r2SCAN run on Cd4Zn2Se2TeS3 in P1 finished: E_f = -0.8 eV atom⁻¹
PBEsol run on Zr2N in R-3m finished: E_f = -1.3 eV atom⁻¹
optB86b-vdW run on V2MoIr in Fm-3m, #225 finished: E_f = -0.4 eV atom⁻¹
PBEsol run on Na4Be4As3P in Imm2 finished: E_f = -0.4 eV atom⁻¹
PBEsol run on Cd5SeTe4 in I-4m2, #119 finished: E_f = -0.4 eV atom⁻¹
MS2 run on FrRb2Ag3As2 in R-3m finished: E_f = -0.3 eV atom⁻¹
TPSS run on Ti4MoWC4 in Pm, #6 (remark: doubtful: it includes the strain energy of another functional's geometry) finished: E_f = -0.7 eV atom⁻¹
rVV10 run on TiPt2S2Se4 in P3m1 finished: E_f = -0.7 eV atom⁻¹
rev-vdW-DF2 run on AuAlSe2 in P-4m2 finished: E_f = -0.3 eV atom⁻¹
PBEsol run on SrZnPd2Ga in I-4m2, #119 finished: E_f = -0.6 eV atom⁻¹
AM05 run on NbPt3 in I4/mmm (remark: doubtful: it includes the strain energy of another functional's geometry) finished: E_f = -0.7 eV atom⁻¹
mBEEF run on Pb3SnTe4 in P4/mmm, #123 finished: E_f = -0.4 eV atom⁻¹
optPBE-vdW run on Sc2In2C in R-3m finished: E_f = -0.5 eV atom⁻¹
r2SCAN run on TaNbMo10 in C2/m, #12 finished: E_f = -0.1 eV atom⁻¹
r2SCAN run on Al3N2As in P3m1, #156 finished: E_f = -0.9 eV atom⁻¹
PET-OMAD-S (machine-learned potential) run on Ca4SSe2Te in P-4m2, #115 finished: E_f = -1.7 eV atom⁻¹